Simulation summary

Formula & Case & Functional & Monoclinic β angle [degrees] & Unit-cell volume per cation site [Å³] \\
\hline
barium and tantalum co-doped ZrO$_2$, monoclinic P21/c polymorph, 3.12% and 6.25% of cation sites respectively & fully relaxed Zr$_{29}$Ta$_2$BaO$_{64}$ supercell, one special quasi-random structure & r2SCAN+rVV10 & 98.8 & 35.20 \\